Simulation summary

r2SCAN+rVV10 with HSE06 band edges predicts that F-43m LuNiSb(110) on Fm-3m K2O(110) has a valence offset (film less substrate) of 2.85 eV and a conduction offset (film less substrate) of -0.0214 eV.
r2SCAN+rVV10 with HSE06 band edges gives the cubic SnTe (100)/cubic PbSe (100) heterointerface a valence offset (film less substrate) of 0.744 eV and a conduction offset (film less substrate) of 0.687 eV.